Simulation summary

Compound; Functional; Result
film of ThTe (111) on Li2O (111); r²SCAN+rVV10; "shortest distance across 2.27 Å; interface dipole 2.56 eV"
film of Ti5Te4 (100) on MgTi2O5 (001); r²SCAN+rVV10; "shortest distance across 1.92 Å; interface dipole 1.45 eV"
Fm-3m YB12(111) on R-3 Te4O9(0001); r²SCAN+rVV10; "shortest distance across 1.43 Å; interface dipole 0.531 eV"
Pm-3m TbMg(100) on I41/amd BaCu2O2(001); r²SCAN+rVV10; "shortest distance across 2.09 Å; interface dipole 1.06 eV"
film of In (101) on Bi2MoO6 (110); r²SCAN+rVV10; "shortest distance across 2.23 Å; interface dipole -0.0389 eV"
Pm-3n Cr3Si(100) on Aea2 Si2CN4(100); r²SCAN+rVV10; "shortest distance across 1.93 Å; interface dipole -0.780 eV"
film of Al (110) on Ba2BiSbO6 (11-20); r²SCAN+rVV10; "shortest distance across 1.73 Å; interface dipole 0.615 eV"
film of Co2MnAl (100) on ZnTe (100); r²SCAN+rVV10; "shortest distance across 2.39 Å; interface dipole -1.37 eV"
Pnma Ni3B(010) on F-43m AlP(110); r²SCAN+rVV10; "shortest distance across 2.11 Å; interface dipole 0.113 eV"
film of Mo3Al2C (100) on LuTaO4 (11-1); r²SCAN+rVV10; "shortest distance across 1.79 Å; interface dipole 0.518 eV"
P63/mmc Cr2AlC(0001) on P2/c LuTaO4(010); r²SCAN+rVV10; "shortest distance across 1.91 Å; interface dipole 0.318 eV"
Pmmn Cu3Sn(001) on P-4m2 AlInP2(001) [zincblende (100)]; r²SCAN+rVV10; "shortest distance across 2.56 Å; interface dipole 0.200 eV"
film of TbMg (100) on CaGeN2 (001); r²SCAN+rVV10; "shortest distance across 2.22 Å; interface dipole 0.168 eV"
P4/nmm ThOS(001) on Fdd2 Au2O3(110); r²SCAN+rVV10; "shortest distance across 1.62 Å; interface dipole -0.668 eV"
Fm-3m CoSi2(110) on Ia-3 Dy2O3(110); r²SCAN+rVV10; "shortest distance across 1.75 Å; interface dipole 3.07 eV"
film of AuSn (10-11) on BiPO4 (10-10); r²SCAN+rVV10; shortest distance across 2.11 Å